First-principles data

Within ωB97X-D3(BJ), the vapor-phase abstraction reaction of Ga(C₂H₅)₃ with oxygen atoms producing Ga(C₂H₄)(C₂H₅)₂ and OH is found to have a Hirshfeld charge on the Ga in the first product of 0.42 e, a O-H distance (new bond in the second product) of 0.98 Å, a O-H Mayer bond order (new bond in the second product) of 0.99 and a Hirshfeld charge on the O in the second product of -0.17 e.